Computed values

Formula & Symmetry & Case & Functional & Remark & Result \\
\hline
face-centered cubic platinum & - & Bi_Pt, 1 in 27 & r2SCAN meta-GGA & - & density of states within about 0.4 eV of the Fermi energy 1.334 states/eV per atom \\
Rh₂₅Zr₂ & R3̄m, rhombohedral & far pair & LAK & - & density of states within about 0.4 eV of the Fermi energy 1.217 states/eV per atom \\
Cr3Si-type Nb₃Si & - & - & PBEsol+SOC & - & density of states within about 0.4 eV of the Fermi energy 1.102 states/eV per atom \\
Ga₆Mg₂Ba & Immm, orthorhombic & La_Ba, 1 in 4 & r2SCAN meta-GGA & - & density of states within about 0.4 eV of the Fermi energy 0.296 states/eV per atom \\
InTa₃ & Pm3̄n, cubic & neutral V_Ta, 32-atom cell & r²SCAN+SOC & - & density of states within about 0.4 eV of the Fermi energy 1.053 states/eV per atom \\
CoRu₅ & P3̄m1, trigonal & - & r²SCAN-L & - & density of states within about 0.4 eV of the Fermi energy 0.920 states/eV per atom; spin polarisation in the vicinity of the Fermi level -6.03 %; highest spin moment of any atom 1.290 Bohr magnetons \\
La6As2P3Se & P-1 & neutral H interstitial, 36-atom cell & r²SCAN+rVV10+SOC & - & density of states within about 0.4 eV of the Fermi energy 0.182 states/eV per atom \\
In₉Y₂La & P4/mmm, tetragonal & Ta_Y, 1 in 4 & optB88-vdW & - & density of states within about 0.4 eV of the Fermi energy 0.457 states/eV per atom \\
Al₂PdPtCa & P4/nmm, tetragonal & neutral Caᵢ, 30-atom cell & DFT (PBEsol) & - & density of states within about 0.4 eV of the Fermi energy 0.455 states/eV per atom \\
ZnPtMg & F4̄3m, cubic & - & WC & doubtful & density of states within about 0.4 eV of the Fermi energy 0.339 states/eV per atom \\
Mo₃Se₃I & R3̄, rhombohedral & neutral Se_I, 28-atom cell & r²SCAN+SOC & - & density of states within about 0.4 eV of the Fermi energy 0.517 states/eV per atom \\
Fe₂Cu₂Sr₃As₄ & P3̄m1, trigonal & neutral As_Fe, 33-atom cell & DFT (PBEsol) & - & density of states within about 0.4 eV of the Fermi energy 0.505 states/eV per atom; spin polarisation in the vicinity of the Fermi level -31.62 %; total magnetic moment per cell 7.277 Bohr magnetons; highest spin moment of any atom 2.127 Bohr magnetons \\